Computed values

Task: estimate the LDA result for the point defect N$_{\mathrm{O}}$ (site 3 of 3) in orthorhombic Ta$_2$O$_5$ in Cmmm, No. 65 (5% N).
Answer: total magnetic moment per cell 1 μ_B

Task: estimate the GGA-PBE result for the point defect Au$_{\mathrm{Pt}}$ in fct PtFe (under +1.6% of biaxial strain in the (001) plane, 12.5% Au).
Answer: unit-cell parameter a 2.767 Å, c-axis length 3.733 Å, doped-site bond distance d$_{avg}$, averaged over the 12 nearest neighbours 2.748 Å and volumetric strain based on volume per atom 0.667 %